According to r²SCAN+rVV10 on rescaled rev-vdW-DF2 geometries, Ag substituting for one Ti atom at a depth of 0.2 Å in Si/Ti-terminated Ti5Si3(0001) (remark: the same calculation in rev-vdW-DF2 missed its lab check on pure metals; the slab may have a lower magnetic state; reference state: not fully relaxed) has a segregation energy (from the like site 5.1 Å deep, negative if this site is favored) of -1.36 eV.

At the ωB97M-V/SMD//B3LYP-D4 with no outer waters level, the aqueous [Ce(C10H12N2O8)(OH)]²⁻ ion (roughly pentagonal bipyramidal, doublet, ligand bound by 2 amine N and 4 carboxyl O; ligand, in any protonation state: ethylenediaminetetraacetate) shows a lowest Wiberg bond order from Ce to the ligand's carboxyl O of 0.38, a highest Wiberg bond order from Ce to the ligand's carboxyl O of 0.40, a lowest Wiberg bond order from Ce to the ligand's amine N of 0.22, a highest Wiberg bond order from Ce to the ligand's amine N of 0.23 and a Wiberg bond order from Ce to hydroxide of 0.77.

According to RPBE//rev-vdW-DF2, adsorbed COOH on Ir(111) with preadsorbed CO at 7.8 per nm² (slab cell with a surface area of 1.03 nm²) (remark: the same calculation in rev-vdW-DF2 missed its lab check on clean surfaces; the layer rearranges into a higher form than its reference, and a lower one may exist) has a formation energy (against H2O(g), CH4(g) and H2(g)) of 2.82 eV and a change in adsorption energy from the clean surface (positive if weaker) of 0.92 eV.

According to r²SCAN ΔSCF on r²SCAN+rVV10 geometries, a C atom (in C8H21N2Si; bonded to 3 C and N; C-C 1.52 to 1.53 Å, C-N 1.53 Å) of reacted SiH2(NHtBu)2 (split into C8H21N2Si (on Si) and H (on Si)) on bare Si(100) slab with p(2×2) dimer buckling (adsorption density 0.42 nm⁻²) (remark: not checked against measurements; other products may be lower) has a core-level C 1s binding-energy shift (relative to C bonded to N and 3 C in gaseous SiH2(NHtBu)2) of 0.20 eV, an initial-state part of the C 1s shift (relative to C bonded to N and 3 C in gaseous SiH2(NHtBu)2) of 1.77 eV and a final-state (screening) part of the C 1s shift (relative to C bonded to N and 3 C in gaseous SiH2(NHtBu)2) of -1.57 eV.

According to PW6B95-D3(BJ)//ωB97X-D3(BJ), the reactant complex of the gas-phase protolysis CoCl2 + HN(CH3)2 → Co(N(CH3)2)Cl + HCl (quartet) (remark: not checked against measurements) has an enthalpy at 298 K relative to the separated reactants of -128.4 kJ/mol.

At the HSE06 on r²SCAN geometries level, an O atom (bonded to 4 Zn; 3.06 Å from the defect) at an O vacancy holding one H (charge -1; as H on metal; the missing O was bonded to 4 Zn; nearest metals Zn at 1.6 Å, Zn at 1.8 Å, Zn at 1.8 Å, Zn at 2.5 Å and Zn at 3.4 Å) in amorphous Ga-Zn-O with Ga:Zn = 1:5 (remark: such values missed their lab check; a learned potential made the glass; metals trap two of the electrons, and in HSE06 such forms are almost never as stable as charge +1; the sign means little, as η is near 1) shows a quadrupole coupling C_Q of ¹⁷O of 3.13 MHz.

At the hybrid DFT (HSE06) level, chlorine interstitial (Cl_i) in a-In-Ga-Zn-O with In:Ga:Zn = 1:3:2 (site-averaged) (remark: a learned potential made the glass; not checked against measurements; a lower hop is often missed; one hop doesn't show how mobile it is) shows a lowest single-hop barrier (charge -1, Cl moves to another place) of 1.34 eV.

According to r²SCAN+rVV10, the reaction Si-O + HCl → Si-Cl + H-O of one molecule with one Si-O bond in a-SiOCN containing 11 at.% H (Si40O40N18C10H14 cell) (Si–O scission at a site chosen as representative, 1.66 Å bond, target Si bound to 2 O, 1 N and 1 C, leaving-group O shared by 2 Si with a bridging angle of 120°) (remark: not checked against measurements; the glass is a bond-switching model) has an energy of the molecule beside the bond before it reacts (relative to the free gas and the empty glass) of -0.11 eV.

According to HSE06 (partly with r²SCAN force constants) + T-matrix, the O_As defect in GaAs (defect charge -1, O relaxes away from the ideal site) (remark: not checked against measurements; the defect's scattering is probably a little low; a charged defect's resonance can depend on the cell's size; from a small supercell, whose images affect the defect strongly) has a lowest resonant phonon-scattering frequency (sharp or broad, from the scattering phase shifts) of 1.2 THz.

At the harmonic transition-state theory on rev-vdW-DF2 level, the reaction MoCp2Cl2* → Mo(cyclo[CCHCHCHCH])CpCl2* + H* on Mo(110) precovered with 3.4 C2H5 per nm² (slab cell with a surface area of 1.75 nm²) (remark: this method missed its lab check on clean surfaces' barriers; any barrier to entering the layer is left out; may be too fast, as any rise to the separated fragments isn't counted; further bonds break past the saddle) shows a log10 of the reaction probability per collision from the gas (300 °C, if the layer doesn't block it) of 0.0.

At the optB88-vdW//rev-vdW-DF2 level, the reaction Rh(Me-amd)(CO)2(g) → Rh(s) + CH3NC(CH3)NCH2(g) + 2 CO(g) + 1/2 H2(g) (Me-amd: N,N'-dimethylacetamidinate) (remark: this method missed its lab check, putting depositions too far uphill) shows an electronic reaction energy of 2.44 eV, a reaction free energy with each gas at 1 bar (200 °C) of 0.52 eV, a reaction free energy with each gas at 1 bar (300 °C) of 0.17 eV and a reaction free energy with each gas at 1 bar (400 °C) of -0.17 eV.

According to HSE06+D3(BJ), an O vacancy near the interface between amorphous HfO2 and monolayer WS2, HfO2 on top (site in the amorphous HfO2 film, 5.2 Å off interface 1, CN = 4 (Hf)) (remark: one site in one model; one charge is only metastable; includes a wider rearrangement of the stack; not converged with the cell's size; a lower structure may be missing; this method missed its lab check; includes rebonding) has a mass-weighted displacement ΔQ between the charge states (+2/0) of 34.8 amu^½ Å.